r2SCAN+SOC gives the (100) surface of Au3Ag4In2 in C2/m (8.8 Å film) (remark: doubtful: it includes the strain energy of another functional's geometry) an E_surf of 0.9 J m-2.
DFT (PBEsol) predicts that the (001) surface of Ca2Ag3In2 in C2/m (6.5 Å film) has an E_surf of 0.9 J m-2.
DFT-LDA gives the (0001) surface of BiF3 in P-3c1 (10.7 Å film) (remark: doubtful: it includes the strain energy of another functional's geometry) an E_surf of 0.6 J m-2.
DFT (PBEsol) predicts that Ti3Fe4Ga(110) in P4/mmm (4.1 Å thick film) (remark: doubtful) has an E_surf of 2.3 J m-2.
BEEF-vdW predicts that the (100) surface of SrZnO2 in Pnma (8.7 Å film) (remark: doubtful: it includes the strain energy of another functional's geometry) has an E_surf of 1.1 J m-2.
PET-OMAD-S+D3(BJ) (machine-learned potential) predicts that BeCd4SSe4(11-20) in R3m (4.1 Å thick film) has an E_surf of 0.5 J m-2.
r2SCAN+D3(BJ)-ATM predicts that the (11-20) surface of Cd3HgZnS5 in R3m (8.1 Å film) has an E_surf of 0.5 J m-2.
PET-OMAD-S (machine-learned potential) predicts that ZrPtPdIn(110) in F-43m (9.3 Å thick film) has an E_surf of 1.3 J m-2.
DFT (PBEsol) gives Cs3AuGe4(100) in Pmmn (17.8 Å thick film) an E_surf of 0.3 J m-2.
r2SCAN meta-GGA gives the (110) surface of PtAg3Zn4 in P4/mmm (6.1 Å film) an E_surf of 1.2 J m-2.
r2SCAN meta-GGA gives the (100) surface of NiSb2O6 in P42/mnm (4.7 Å film) an E_surf of 1.5 J m-2.
HSE06 hybrid DFT predicts that GaAl2BP4(11-20) in P3m1 (7.4 Å thick film) has an E_surf of 0.6 J m-2.
HSE12s gives Cs2KI3(11-20) in P-3m1 (10.5 Å thick film) (remark: doubtful: it includes the strain energy of another functional's geometry) an E_surf of 0.1 J m-2.
optB88-vdW gives vacancy-ordered double perovskite Cs2TeCl6(111) (12.0 Å thick film) (remark: doubtful: it includes the strain energy of another functional's geometry) an E_surf of 0.2 J m-2.
MEAM (force field) gives V5Pd7(100) in C2/m (12.2 Å thick film) an E_surf of 2.3 J m-2.
HSE06 hybrid DFT gives Na5HCl4(11-20) in R-3m (7.8 Å thick film) an E_surf of 0.3 J m-2.